Calculated properties

Calculations on the reaction HCO* → CO* + H* on Si-terminated hexagonal MoSi2(10-11) with rev-vdW-DF2 (remark: this method missed its lab check; the saddle has no imaginary mode on a rigid slab; a much lower path may exist; the saddle is mainly another motion than the bond's breaking) yield an ETS − EIS, with the adsorbed reactant as initial state of 1.25 eV.

Calculations on one H atom captured by the O monovacancy in ruthenium oxide RuO2 (space group P42/mnm, no. 136) (3 Ru and 1 O around the hydrogen atom) with PBEsol on rescaled r2SCAN geometries (remark: not checked against measurements; run without spin, though r2SCAN would give the crystal moments) yield a binding energy of interstitial hydrogen to the vacancy excluding ZPE (positive for attraction) of 1.20 eV and a trapping energy of interstitial hydrogen at the vacancy (positive if trapping is favourable, including r2SCAN zero-point energy) of 1.34 eV.

Calculations on the gas-phase reaction BiH2(iPr) → BiH + C3H8 with PBE0-D3(BJ) (remark: not checked against measurements; the products need a change of spin) yield a one-step enthalpy of the transition state relative to the reactants at 298 K of 139.1 kJ/mol and a ΔS‡ (298 K, 1 bar), one step of 1 J/(mol K).

With r2SCAN+rVV10, we obtain for the reaction [C7H5O]* + Hf(NMe2)4 → NMe2* + [C7H5O]Hf(NMe2)3* (Hf(NMe2)4 = tetrakis(dimethylamido)hafnium) at a full inhibitor layer of benzaldehyde (bound by benzaldehyde → C7H5O* + ½ H2; 2.0 per nm²) on bare tungsten(110) (supercell area of 1.48 nm²) (remark: not checked against measurements) a ΔE, separated reactants → adsorbed products of -1.16 eV.

Calculations on an O atom (bonded to 1 H at 0.96 Å, 1 Al at 1.90 Å and 1 In at 2.26 Å; bonded to the added H; 1.2 Å into the amorphous Al2O3 from the interface) at an O vacancy with added 2 H (charge +2; 0.1 Å into the amorphous Al2O3 from the interface) in a stack of a-Al2O3/a-InGaZn4O7 stack with r2SCAN ΔSCF on HSE06 geometries (remark: atoms' shifts narrowly missed their lab check; one small model of the interface; includes a wider rearrangement of the stack; atoms move off their sites; includes this model's interface dipole) yield an O 1s CLS vs. mean BE inside defect-free a-InGaZn4O7 of 2.05 eV.

Calculations on Hf0.5Zr0.5O2:Ga,Sc (antipolar Pbca, Ga = 3.12% of cations, Sc = 3.12% of cations, compensating V_O = 1.56% of O sites) (zero stress, one Hf15Zr15GaScO63 special quasirandom structure (SQS)) with r2SCAN+rVV10 yield an average volume per cation of 33.16 Å3.

With HISS + one-dimensional multiphonon theory with HSE06 coupling, we obtain for P_Si in low quartz (SiO2) (net spin moment: 0 μB for charge +1, 1 μB for charge 0) (remark: one charge is never the lowest (negative U); the carrier changes its orbital on the way; from an extrapolated curve; other routes probably dominate; such values missed their lab check badly, and real capture can be far faster) a direct NMP electron capture cross section, 300 K, charge state +1 of 1.1e-19 cm².

With harmonic transition-state theory on RPBE//rev-vdW-DF2, we obtain for the reaction Si3H8* → SiH3SiHSiH3* + H* on Ru/Si-terminated CsCl-type RuSi(110) precovered with 1.2 dmbd per nm² (1.7 nm² cell, dmbd: 2,3-dimethylbutadiene) (remark: the surface itself rearranges) a log10 of the reactive sticking coefficient at 300 °C, neglecting site blocking by the layer of 0.0.

With transition-state theory with Eckart tunneling on PW6B95-D3(BJ)//ωB97X-D3(BJ), we obtain for the gas-phase addition Mo((CH3)3CN)2(N(CH3)2)2 + H2O → Mo((CH3)3CNH)((CH3)3CN)(N(CH3)2)2(OH) (remark: not checked against measurements; may be far slower at low pressure) a log10(k∞/cm³ molecule⁻¹ s⁻¹) at 100 °C of -21.8, a log10(k∞/cm³ molecule⁻¹ s⁻¹) at 200 °C of -20.4, a log10(k∞/cm³ molecule⁻¹ s⁻¹) at 300 °C of -19.4 and a log10(k∞/cm³ molecule⁻¹ s⁻¹) at 400 °C of -18.6.

With DFT (r2SCAN), we obtain for a P_Ge-H_i pair in zinc-blende Si0.5Ge0.5 (space group F-43m, no. 216) (ordered alloy, charge state 0) a Bader charge of one Ge atom 6.1 Å from the defect center of -0.38 e.

With ωB97M-V//PBE0-D3(BJ), we obtain for the gas-phase reaction [ZnH(OMe)]2 → 2 ZnH(OMe) (remark: not checked against measurements) a reaction enthalpy for dissociation at 298 K of 166.7 kJ/mol, a Gibbs free energy change of the reaction at 298 K and 1 bar of 122 kJ/mol, a Gibbs free energy change of the reaction at 500 K and 1 bar of 91 kJ/mol and a Gibbs free energy change of the reaction at 700 K and 1 bar of 60 kJ/mol.

Calculations on the band of the antisymmetric deformation of SiH3 bonded to Si (2 modes per cell) at the reacting site after the step Si2H6(g) → Si2H5* + H* (at two bonded surface atoms (bare Si and bare Si)) on Si(110) surface with all other sites capped by H (simulation cell of 1.3 nm²) with r2SCAN+rVV10 (remark: the product may have lower forms) yield an intensity-weighted mean harmonic frequency of 943 cm-1 and a harmonic frequency with H replaced by D of 676 cm-1.